Computed values

Si(111):H (1 H per top Si), etch step (*Si)3Si(OH) + H2O(g) → (*Si)2Si(OH)2 + *SiH (H2O breaking the Si-Si back bond), 1.15 nm² cell / transition-state theory on HSE06-D3(BJ)//r2SCAN+rVV10 (remark: r2SCAN+rVV10 missed its lab check on barriers) / log10(r/s⁻¹) for barrier crossing per vacant site from the gas at 1 Torr and 25 °C: -24.6 / log10(r/s⁻¹) for barrier crossing per vacant site from the gas at 1 Torr and 250 °C: -13.2 / log10(r/s⁻¹) for barrier crossing per vacant site from the gas at 1 Torr and 600 °C: -7.0 / log10 of the rate constant in s⁻¹ for reaction from the adsorbed state at 25 °C: -21.2 / log10 of the rate constant in s⁻¹ for reaction from the adsorbed state at 250 °C: -7.1 / log10 of the rate constant in s⁻¹ for reaction from the adsorbed state at 600 °C: 0.4
H-covered Si₀.₅Ge₀.₅(100) surface (2×1, 1 H on each dimer atom), etch step (*Ge)(*GeH)(*Si)Si(OH) + H2O(g) → (*GeH)(*Si)Si(OH)2 + *GeH (H2O breaking the Si-Ge back bond), at the Si that starts bonded to O at 1.66, Si at 2.36, Ge at 2.40 and Ge at 2.47 Å, whose 2.40 Å bond breaks, 1.22 nm² cell / transition-state theory on rev-vdW-DF2//r2SCAN+rVV10 (remark: r2SCAN+rVV10 missed its lab check on barriers; one random arrangement of the alloy) / log10(r/s⁻¹) for barrier crossing per vacant site from the gas at 1 Torr and 25 °C: -14.3 / log10(r/s⁻¹) for barrier crossing per vacant site from the gas at 1 Torr and 250 °C: -7.5 / log10(r/s⁻¹) for barrier crossing per vacant site from the gas at 1 Torr and 600 °C: -3.8 / log10 of the rate constant in s⁻¹ for reaction from the adsorbed state at 25 °C: -11.9 / log10 of the rate constant in s⁻¹ for reaction from the adsorbed state at 250 °C: -2.1 / log10 of the rate constant in s⁻¹ for reaction from the adsorbed state at 600 °C: 3.1
hydroxylated α-cristobalite SiO₂(101) with 4.9 single silanols per nm², reaction O-H* + HfI4 → O-HfI3* + HI (first ligand exchange), 1.63 nm² cell / transition-state theory on RPBE//r2SCAN+rVV10 (remark: r2SCAN+rVV10 missed its lab check on barriers; a lower path may exist; the products lie above the transition state) / log10(rate/s⁻¹) per free site from the gas at 1 Torr, 200 °C: -11.9 / log10(rate/s⁻¹) per free site from the gas at 1 Torr, 300 °C: -10.0 / log10(rate/s⁻¹) per free site from the gas at 1 Torr, 400 °C: -8.7